* ruthenium monosilicide (RuSi) [Immm]: rev-vdW-DF2 density of states within about 0.2 eV of the Fermi level 0.435 states/eV per atom, mean Fermi velocity 4.245 10⁵ m/s
* Ba$_4$Pd$_4$Te$_3$Se [Imm2], (010)-plane biaxial strain: +3%: PET-OMat-S (machine-learned potential) volume 30.1 Å³/atom